Simulation summary

InGaAl2N4 (space group P-42m) (+2% (001) biaxial strain, out-of-plane dimension fixed) was studied in DSH, where its calculated direct gap Eg,dir equals 3.216 eV. Within HSE06, LiCuS (space group F-43m) is found to have a calculated bandgap of 2.28 eV. As measured, LiCuS (phase not stated) has an optical gap of 2.0 eV (indirect transition assumed, sputtered film, optical transmission and reflection). Within r²SCAN, BaBrI (space group P4/nmm) is found to have a mean atomic volume of 39.0 Å3/atom. NbPd (space group P4/nmm) was studied in HSE06, where its min. optical phonon freq. at Γ (imag. as negative) equals 142.2 cm-1.